Calculated properties

Sn2GeSi5 (space group P3m1), +1.6% biaxial strain in the (0001) plane, other dimensions held / GFN1-xTB (tight binding) / energy relative to the unstrained cell 5.308 meV/atom / mean in-plane stress, positive in tension 2.102 GPa
B1 aluminum nitride, -2.4% isotropic strain within the (001) plane / MEAM (force field) / energy relative to the unstrained cell 18.21 meV/atom / mean in-plane stress, positive in tension -15.09 GPa
PbCs$_2$BrI$_3$ (space group Immm, no. 71), -0.8% isotropic strain within the (001) plane / DFT-r2SCAN / energy relative to the unstrained cell 0.722 meV/atom / mean in-plane stress, positive in tension -0.286 GPa
delafossite AgAlO2 (space group R-3m), -0.8% biaxial strain in the (0001) plane / OFR2 / energy relative to the unstrained cell 1.805 meV/atom / mean in-plane stress, positive in tension -3.110 GPa
silicon-III, -0.8% isotropic strain within the (001) plane / Stillinger-Weber (force field) / energy relative to the unstrained cell 0.667 meV/atom / mean in-plane stress, positive in tension -0.730 GPa
AuGaTe2 (space group I-42d), +1.2% uniaxial strain along [110] / DFT-PBEsol / energy relative to the unstrained cell 0.775 meV/atom / uniaxial stress, positive in tension 0.701 GPa
2H-tungsten diselenide, applied [11$\bar{2}$0]–[0001] shear of +3% / GFN1-xTB (tight binding) (remark: doubtful: it relaxed to a cell whose proportions differ from the given one's by over 8%) / energy relative to the unstrained cell 0.872 meV/atom / shear stress 0.478 GPa
PbBr3 (space group C2/m), +3.38% shear strain between [100] and [010] / DFT (LDA) / energy relative to the unstrained cell 1.508 meV/atom / shear stress 0.455 GPa
AlInPAs (space group P3m1, no. 156), uniaxially strained by -1.5% along [1$\bar{1}$00] / PET-OMat-S (machine-learned potential) / energy relative to the unstrained cell 1.623 meV/atom / uniaxial stress, positive in tension -1.373 GPa
Pb$_3$BaS$_4$ (space group Cmmm, no. 65), +1.6% strain along the [010] axis, no transverse cell relaxation / DFT-r2SCAN / energy relative to the unstrained cell 2.668 meV/atom / uniaxial stress, positive in tension 1.827 GPa
SrCdCu4O6 (space group Pmm2), +3.6% biaxial strain in the (001) plane, other dimensions held / DFT-PBEsol (remark: doubtful: two programs disagree under PBEsol) / energy relative to the unstrained cell 28.64 meV/atom
ZnCd$_2$BeS$_4$ (space group R3m, no. 160), +2.4% strain along the [11$\bar{2}$0] axis, no transverse cell relaxation / PET-OMAD-S+D3(BJ) (machine-learned potential) / energy relative to the unstrained cell 3.392 meV/atom / uniaxial stress, positive in tension 2.255 GPa
lead hafnate (space group R3m, no. 160), -0.75% isotropic strain within the (0001) plane / DFT-r2SCAN / energy relative to the unstrained cell 1.671 meV/atom / mean in-plane stress, positive in tension -2.315 GPa
stannite SnHgCu$_2$Te$_4$, +0.75% isotropic strain within the (001) plane / DFT-PBEsol / energy relative to the unstrained cell 0.544 meV/atom / mean in-plane stress, positive in tension 0.397 GPa
cubic stannic oxide (space group Pa$\bar{3}$, no. 205), uniaxially strained by +1% along [111] / N12 / energy relative to the unstrained cell 0.902 meV/atom / uniaxial stress, positive in tension 2.967 GPa
Pb$_2$Ge$_2$STe$_3$ (space group R3m, no. 160), +1.2% isotropic strain within the (0001) plane / DFT-r2SCAN / energy relative to the unstrained cell 1.890 meV/atom / mean in-plane stress, positive in tension 0.844 GPa
BeTe (space group F-43m), +1.5% biaxial strain in the (111) plane, other dimensions held / GFN1-xTB (tight binding) / energy relative to the unstrained cell 6.607 meV/atom / mean in-plane stress, positive in tension 3.187 GPa
greenockite (cadmium sulphide), uniaxially strained by -2% along [0001] / DFT-r2SCAN / energy relative to the unstrained cell 1.949 meV/atom / uniaxial stress, positive in tension -1.216 GPa
BaSiO3 (space group R-3m), -1.5% uniaxial strain along [1-100] / DFT-PBEsol / energy relative to the unstrained cell 1.986 meV/atom / uniaxial stress, positive in tension -3.669 GPa
Th$_2$NAsO (space group P3m1, no. 156), +1% isotropic strain within the (0001) plane / DFT-PBEsol / energy relative to the unstrained cell 2.934 meV/atom / mean in-plane stress, positive in tension 2.383 GPa
GeSi$_6$C (space group R3m, no. 160), uniaxially strained by +1.6% along [1$\bar{1}$00] / DFT-HSE06 / energy relative to the unstrained cell 2.389 meV/atom / uniaxial stress, positive in tension 2.673 GPa
HfTlS$_2$Cl (space group P2$_1$/m, no. 11), +3% strain along the [010] axis, no transverse cell relaxation / DFT-PBEsol / energy relative to the unstrained cell 6.074 meV/atom / uniaxial stress, positive in tension 2.486 GPa
rhombohedral germanium monotelluride, uniaxially strained by +1% along [1$\bar{1}$00] / DFT-r2SCAN / energy relative to the unstrained cell 0.557 meV/atom / uniaxial stress, positive in tension 0.629 GPa
tungsten(VI) oxide (space group P$\bar{4}$2$_1$m, no. 113), -2.25% isotropic strain within the (100) plane / PET-OMat-S (machine-learned potential) (remark: doubtful) / energy relative to the unstrained cell 16.77 meV/atom / mean in-plane stress, positive in tension -8.685 GPa